compound & space group & case & theory & remark & top optical phonon [cm⁻¹] \\
\hline
Sr4CaTe5 & I4/mmm & - & DFT-PBEsol & without LO-TO splitting & 173 \\
La2NiSb & Amm2 & on the lattice of Sc2NiSb & MACE-MPA-0 (machine-learned potential) & without LO-TO splitting & 292 \\
BaMg3La2 & P4/mmm & -3% uniaxial deformation along [110] & PET-OMAD-S (machine-learned potential) & without LO-TO splitting & 196 \\
PbCd2ZnSe4 & Pm & (001) biaxial strain, ε = -1.2% & hybrid DFT (HSE06) & without LO-TO splitting & 208 \\
Au4Cu & I4/mmm & - & PET-OMat-S (machine-learned potential) & without LO-TO splitting & 183 \\
MgCd3S3Se & P3m1 & under 3 GPa pressure & PET-MAD-S 1.6 (machine-learned potential) & without LO-TO splitting & 340 \\
SnPt3S8 & C2/m & - & PET-MAD-S 1.6+D3(BJ) (machine-learned potential) & without LO-TO splitting & 352 \\
CdPbTe2 & R-3m & - & DFT-PBEsol & without LO-TO splitting & 112 \\
Ba2Rh2Zn & R-3m & (0001) biaxial strain, ε = -1.6% & DFT (r2SCAN) & without LO-TO splitting & 229 \\
TlGaSSe & P63mc & +3.6% biaxial strain in the (0001) plane & rVV10 & without LO-TO splitting & 232 \\
Y2ScInN4 & Cmmm & -2% uniaxial strain along [010] & DFT-PBEsol & without LO-TO splitting & 633 \\
BeP & C2/m & - & DFT-PBEsol & without LO-TO splitting & 658 \\